Simulation summary

[r2SCAN] amorphous In-Zn oxide (In:Zn = 5:1), In atom (bonded to 6 O at 2.05 to 2.34 Å), defect-free, quenched sample 5 (remark: such values missed their lab check, which had only other elements; a learned potential made the glass): ¹¹⁵In NMR quadrupolar coupling parameter C_Q = 270 MHz, quadrupole asymmetry parameter η = 0.81
[HSE06 on r2SCAN geometries] a-In-Zn-O (cation ratio In:Zn = 2:1), In atom (bonded to 6 O; 3.80 Å from the defect) (the higher in coupling of 2 such) at an O vacancy holding one H (charge +1; as H on metal; the missing O was bonded to 3 In; nearest metals In at 2.0 Å, In at 2.3 Å, In at 3.4 Å, In at 3.6 Å and In at 3.8 Å) (remark: such values missed their lab check, which had only other elements; a learned potential made the glass): ¹¹⁵In NMR quadrupolar coupling parameter C_Q = -125 MHz